{"formula": "Y2NBi", "sg": "P4/nmm", "xc": "PET-OMAD-S (machine-learned potential)", "polycrystalline shear modulus in the Voigt-Reuss-Hill approximation [GPa]": 29.23, "VRH-averaged elastic modulus E [GPa]": 77.79, "elastic constant C11 [GPa]": 122.3, "elastic constant C12 [GPa]": 108.8, "elastic constant C13 [GPa]": 23.89, "elastic constant C33 [GPa]": 141.7}